Formula & Space group & System & Functional & Remark & Surface energy σ [J/m2] \\
\hline
V5Ru6Si & Cmmm & (010) slab, film thickness 19.0 Å & N12 & doubtful: it includes the strain energy of another functional's geometry & 2.8 \\